{"compound": "MoFeB2", "space_group": "Amm2", "method": "r²SCAN", "saturation magnetic polarisation Js [T]": 0.74, "spin polarization P at the Fermi energy [%]": -19}
{"compound": "tetragonal Ta2Ru3", "space_group": "I4/mmm", "method": "r²SCAN", "saturation magnetic polarisation Js [T]": 0.072, "spin polarization P at the Fermi energy [%]": 43}
{"compound": "tetragonal Zr2CoRu", "space_group": "P4/mmm", "method": "r²SCAN", "saturation magnetic polarisation Js [T]": 0.19, "spin polarization P at the Fermi energy [%]": 61}
{"compound": "tetragonal La5Al2Sn", "space_group": "I4/mcm", "method": "r²SCAN", "saturation magnetic polarisation Js [T]": 0.007, "spin polarization P at the Fermi energy [%]": -22}